Simulation summary

rev-vdW-DF2 gives Zn2HgS3 in Cmc21, #36 a harmonic mean of the directional hole effective masses of 0.292 mₑ.
HSE06 gives SrPdAuAs2 in P4/nmm, #129 (remark: doubtful: it includes the strain energy of another functional's geometry) a formation energy per atom of -0.74 eV/atom.
PBEsol gives Zn substituting for Pd in Rh7Pd in Fm-3m (1 in 4) a DOS near E_F (about ±0.4 eV) of 1.433 states/eV per atom.
r2SCAN+D3(BJ) predicts that a sheet of LaH2I in R-3m, #166 (2 layers) has a CBM effective mass of 1.40 mₑ.
r2SCAN+D3(BJ)-ATM gives substitutional silver on the palladium site (13-fold site) in Pd3Ge in I4/mcm, #140 (1 in 24) (remark: doubtful: it includes the strain energy of another functional's geometry) a substitutional energy of 0.73 eV.
PBEsol predicts that the (110) TaPt3Ni surface in C2/c, #15 (8.5 Å film) has a work function φ of 4.94 eV.
BEEF-vdW predicts that BaGa in P63/mmc, #194 (remark: doubtful: it includes the strain energy of another functional's geometry) has a formation energy per atom of -0.32 eV/atom.
SG4 predicts that the (010) Pb3SeTe2 surface in Pmmn, #59 (12.7 Å film) has an E_vac − E_CBM of 3.46 eV.
r2SCAN gives the (100) BaSrSi surface in Pnma, #62 (16.8 Å film) a calculated E_g (direct) of 0.335 eV.
SevenNet-0 (machine-learned potential) gives substitutional niobium on the hafnium site in Hf2TiTaN in P4/mmm, #123 (1 in 12) a substitutional energy of 0.20 eV.
HSE06 predicts that a (100) film of Rh6CoPt2 (about 11 Å thick (on the ordered crystal's own axes), with Cu for the outermost Rh) has a DOS near E_F (about ±0.2 eV) of 0.542 states/eV per atom, a spin polarization P close to the Fermi level of 3.76 % and a largest atomic spin magnetic moment of 2.461 μB.
mTASK predicts that a (100) film of MgSnP (about 9 Å thick (on the ordered crystal's own axes), with Cd for the outermost Mg) has a work function φ of 3.51 eV.